Simulation summary

According to DD-r2SCAN, a substitutional tantalum impurity at the hafnium site in monoclinic HfO2 (P2_1/c) (spin state with total moment 0 μB for defect charge +1 and 1 μB for defect charge 0) (remark: such values missed their lab check) has an emission FWHM at 0 K for electron capture in charge state +1 of 0.55 eV.
At the rev-vdW-DF2 level, Si2Cl6(ads) → 2 SiCl3(ads) on CoSi(100) with Co/Si termination (remark: this method missed its lab check) shows an activation energy (E_a) relative to the adsorbed reactant state of 0.24 eV and an apparent activation energy relative to the gas-phase reactant of -1.50 eV.
According to DFT-r2SCAN, an O atom (bonded to 2 In, 1 Ga and 1 Zn; 2.67 Å from the defect) at interstitial H (charge -1; as H on metal; nearest metals Zn at 1.6 Å, In at 1.9 Å, Zn at 2.6 Å, Ga at 3.0 Å and In at 3.3 Å) in glassy InGaZnO4 (remark: such values missed their lab check; a learned potential made the glass; usually not the lowest form at this charge) has a NQCC C_Q for ¹⁷O of -2.51 MHz and an EFG tensor asymmetry of 0.51.
According to r2SCAN-D4//ωB97X-D3(BJ), dissociative electron attachment to gas-phase TaCl5 yielding TaCl4⁻ + Cl (remark: not checked against measurements; a ground state's spin is unsure) has an E_th (thermochemical, 0 K) of 2.07 eV.
At the ωB97X-D3(BJ) level, gaseous AlCpCl (name: chloro(cyclopentadienyl)aluminium) shows a minimum center–ligand bond length r(Al–C) of 2.195 Å, a maximum centre-to-ligand Al–C distance of 2.365 Å, an aluminum–chlorine distance of 2.161 Å and a Cl–Al–Ct angle (Ct = cyclopentadienyl centroid) of 132 °.
At the r2SCAN on HSE06 geometries level, a substitutional nitrogen impurity at the oxygen site in corundum (Al2O3) (charge +2, spin 1/2, about C1 symmetry, nucleus: Al with 5 O at 1.75 to 2.08 Å and 1 N at 2.06 Å, 2.06 Å from the atom with the most spin) shows a quadrupole coupling constant C_Q(²⁷Al) of 5.53 MHz and a net spin within the atom's Voronoi cell of 0.006 electrons.
According to transition-state theory on CCSD(T)//PBE0-D3(BJ), the gas-phase reaction TiCp2Cl2 + H2O → TiCp2Cl(OH) + HCl (remark: not checked against measurements; the barrier from the reactants' complex may be much higher) has a log10 of the pseudo-first-order rate coefficient (s⁻¹) at 200 °C under 100 Pa of the co-reactant of -8.4, a log10 of the pseudo-first-order rate coefficient (s⁻¹) at 300 °C under 100 Pa of the co-reactant of -6.6 and a log10 of the pseudo-first-order rate coefficient (s⁻¹) at 400 °C under 100 Pa of the co-reactant of -5.3.
According to DFT-PBEsol, the jump of one solute Sb atom into a neighboring Ag vacancy in Ag (Fm-3m) (d = 2.9 Å, Δ(x, y, z) = (0, 0.5, 0.5) in fractional coordinates) (remark: not checked against measurements) has a migration energy E_m of 0.53 eV.
At the rev-vdW-DF2 level, solid Co(acac)(tfac)2 (molecular crystal, space group P212121, 4 formula units per primitive cell) shows a D_calc of 1.669 g/cm^3, a smallest lattice constant of 8.060 Å, a length of the second-longest crystallographic axis of 11.871 Å and a lattice constant along the longest cell axis of 19.312 Å.
At the PBEsol (partly with r2SCAN force constants) + T-matrix and Boltzmann transport level, a substitutional chromium impurity at the carbon site in 4H-SiC (4H, C(k) site, charge state +1, 3 unpaired electrons, off-center Cr resembling an interstitial-vacancy pair, free-carrier scattering neglected, defect concentration 1×10²⁰ cm⁻³, directionally averaged) (remark: the same calculation in r2SCAN missed its lab check on dopants that give free carriers; the defect's scattering is probably a little low; leaves out scattering by the defect's spin or reorientation; from a small supercell, whose images affect the defect strongly) shows a LTC at room temperature with the defect modelled solely by changes in interatomic force constants of 149 W/m·K.
According to DD-PBE0 on HSE06 geometries, interstitial C in β-Ga2O3 (C2/m) (charge +3, spin 1/2, about Cs symmetry, nucleus: Ga with 4 O at 1.79 to 1.96 Å, 2.68 Å from the atom with the most spin) (remark: this charge is never the stable one) has a nuclear quadrupole coupling constant (NQCC) of gallium-69 of 44.7 MHz and a net spin within the atom's Voronoi cell of 0.016 electrons.
At the DFT-r2SCAN level, O interstitial in amorphous In-Ga-Zn-O (In:Ga:Zn = 1:1:2) (site mean, E_F set to the CBM, μ = ½E(O2)) (remark: a learned potential made the glass; not checked against measurements, and a related check on crystals missed) shows an energy required to form the defect in charge state 0 of 0.73 eV and an energy required to form the defect in charge state -2 of -0.92 eV.
According to r2SCAN+rVV10//rev-vdW-DF2, an adlayer of acac on Rh(211) (1.07 nm² cell, acac: acetylacetonate) (remark: not checked against measurements; the slab's lower magnetic state isn't used) has an integral formation energy per adsorbate at 0.9 nm⁻² coverage, vs. CH4(g), H2O(g) and H2(g) of 3.93 eV, an integral formation energy per adsorbate at 1.9 nm⁻² coverage, vs. CH4(g), H2O(g) and H2(g) of 4.00 eV, an integral formation energy per adsorbate at 2.8 nm⁻² coverage, vs. CH4(g), H2O(g) and H2(g) of 4.24 eV, an integral formation energy per adsorbate at 3.7 nm⁻² coverage, vs. CH4(g), H2O(g) and H2(g) of 4.92 eV and an integral formation energy per adsorbate at 4.7 nm⁻² coverage, vs. CH4(g), H2O(g) and H2(g) of 5.28 eV.
At the LAK + Boltzmann transport with a constant mean free path level, CaRh2Ge2 (calcium rhodium germanide) (I4/mmm) (geometry optimized at the r²SCAN level) (remark: the same calculation in r2SCAN missed its lab check; the mean Hall coefficient's sign depends on the scattering that is assumed) shows a low-field ordinary Hall constant at 295 K for a field applied along the a direction (positive if hole-like) of 2.41 ×10⁻¹⁰ m³/C, an ordinary Hall resistivity per unit field ρ_H/B at 295 K for weak B along c (negative for electron-like conduction) of -3.54 ×10⁻¹⁰ m³/C and an ordinary Hall effect (OHE) coefficient averaged over orientations at 295 K (weak field, negative for electrons) of 0.431 ×10⁻¹⁰ m³/C.
According to LAK on r2SCAN geometries, an H atom (of a hydroxyl; nearest O at 1.006 and 1.55 Å; its O has Ga at 1.86 Å (which has 5 O), In at 2.14 Å (6 O), In at 2.61 Å (4 O)) at interstitial H (charge -1; as a hydroxyl; nearest metals Ga at 2.3 Å, In at 2.4 Å, Ga at 2.6 Å, Zn at 2.6 Å and In at 2.6 Å) in amorphous In-Ga-Zn oxide (In:Ga:Zn = 1:2:1) (remark: such values missed their lab check, which had only other elements; a learned potential made the glass; metals trap two of the electrons, and in HSE06 such forms are almost never as stable as charge +1; includes a lasting rearrangement of the glass) has a ²H C_Q of 0.168 MHz and an EFG tensor asymmetry of 0.08.
According to RPBE on r2SCAN geometries, one impact of a neutral 8 eV He atom on bare W(100) slab (incident along the normal, on a line that passes 1.36 Å from W at the top and 1.23 Å from W 1.5 Å below the top, slab at 0 K, at the moment of the greatest force on the projectile) (remark: not checked against measurements; one trajectory, not a mean) has a system potential energy measured from that of the unperturbed target and the free projectile of 6.83 eV.
At the TASK on r2SCAN geometries level, Te-doped GaAs (F-43m, 6.9×10²⁰ cm⁻³, 3.12% of As sites substituted) (periodic dopants in the neutral charge state, lattice vectors of the r2SCAN-relaxed undoped host, spin-orbit effects omitted) (remark: the same calculation in HSE06 missed its lab check) shows a BM shift (undoped host, RBA, same electron density n) of 0.728 eV, an optical effective mass m*_opt from rigidly filling the undoped host's conduction band with as many electrons of 0.209 mₑ and an unscreened plasmon energy of the undoped host at matched electron density in the rigid-band approximation (RBA) of 2.13 eV.
At the r2SCAN-D4//ωB97X-D3(BJ) level, gaseous Zn(NEtMe)2 (name: bis(ethylmethylamido)zinc) (remark: not checked against measurements; the ion is at best metastable) shows an adiabatic electron affinity of 0.00 eV and a VDE of the anion of 1.17 eV.
According to r2SCAN-D4/SMD//B3LYP-D4, the aqueous cleavage of the Ge-H bond of GeH2(SiH3)-H (a cluster model of SiGe) by OH⁻ (3 further explicit waters, etchant at 1 mol/L, direct path with no adduct) (remark: this method missed its lab check; the change with temperature is unreliable; ωB97M-V's barriers for Ge and SiGe are far above those from measured etch rates) has a log10(k_Eyring/s⁻¹) per bond at 80 °C with 1 mol/L etchant of -6.1.
According to transition-state theory with Eckart tunneling on ωB97M-V//ωB97X-D3(BJ), the gas-phase ligand exchange Ru(dmpd)2 + Al(CH3)3 → Ru(dmpd)(CH3) + Al(dmpd)(CH3)2 (dmpd: 2,4-dimethylpentadienyl) (remark: not checked against measurements; in ωB97M-V at 300 °C it's limited by the products' separation, so only an upper bound) has a log10 k at 100 °C (high-pressure limit, k in cm³ molecule⁻¹ s⁻¹) of -37.0, a log10 k at 200 °C (high-pressure limit, k in cm³ molecule⁻¹ s⁻¹) of -30.6, a log10 k at 300 °C (high-pressure limit, k in cm³ molecule⁻¹ s⁻¹) of -26.4 and a log10 k at 400 °C (high-pressure limit, k in cm³ molecule⁻¹ s⁻¹) of -23.4.
At the PBEsol + Boltzmann transport with a constant mean free path level, the Ca-Au-Al compound CaAuAl (Pnma) (DFT-r2SCAN optimised structure, b_0 < a_0 < c_0) (remark: not checked against measurements) shows a [ρ(B) − ρ(0)]/ρ(0) (orbital, B ⊥ J, mean of three axes, Bλ = 100 T nm) of 2.0 %, a [ρ(B) − ρ(0)]/ρ(0) (orbital, B ⊥ J, mean of three axes, Bλ = 1000 T nm) of 48 %, a longitudinal orbital magnetoresistance Δρ/ρ at Bℓ = 100 T nm, averaged over three axes of 0.89 % and a longitudinal orbital magnetoresistance Δρ/ρ at Bℓ = 1000 T nm, averaged over three axes of 18 %.
At the DFT-r2SCAN level, a Zn atom (bonded to 4 O; 3.78 Å from the defect) at an O vacancy holding one H (charge +1; as H on metal; the missing O was bonded to 2 In and 2 Zn; nearest metals Zn at 1.7 Å, In at 2.5 Å, In at 2.7 Å, Zn at 2.8 Å and Ga at 3.1 Å) in non-crystalline In–Ga–Zn oxide with [In]:[Ga]:[Zn] = 5:1:3 (remark: not checked against measurements; a learned potential made the glass; includes a lasting rearrangement of the glass; without the cell's charged background, about 0.2 eV higher per unit of positive charge; with the core hole its sign may differ) shows a Zn 1s XPS binding energy shift (initial-state approximation) referenced to the mean of all Zn sites in the defect-free film of -0.16 eV and a ΔE_B(Zn 1s, initial state) with respect to the same site in the defect-free cell of -0.12 eV.
At the transition-state theory on optB88-vdW//r2SCAN+rVV10 level, the reaction Ru(PhEt)(Et-chd) → Ru(PhEt)* + Et-chd* (Ru(PhEt)(Et-chd) = (1-ethyl-1,4-cyclohexadiene)(ethylbenzene)ruthenium) on clean TiN (100) facet (1.16 nm² surface unit cell, gas-phase pressure of 10 Pa) (remark: r2SCAN+rVV10 missed its lab check on sticking probabilities; a by-product's leaving isn't counted; a lower path may exist; a lower, reacted state exists; crowded by its periodic images; other bonds change too; the saddle may be that of another motion) shows a log10 of the net rate per site in s⁻¹ at 150 °C, ignoring competing reactions of -2.4, a log10 of the net rate per site in s⁻¹ at 250 °C, ignoring competing reactions of -1.5, a log10 of the net rate per site in s⁻¹ at 350 °C, ignoring competing reactions of -1.5 and a log10 of the net rate per site in s⁻¹ at 450 °C, ignoring competing reactions of -1.4.
According to rev-vdW-DF2, the reaction CCHCHCCC* → CCHCHCC* + C* on Ru(10-11) has a breaking C–C bond length in the transition state of 1.92 Å, an absolute value of the transition-state imaginary frequency, frozen slab of 450 cm^-1, a total net Bader charge of the adsorbed species in the TS geometry of -1.70 e and a zero-point energy correction to the forward activation energy of -0.06 eV.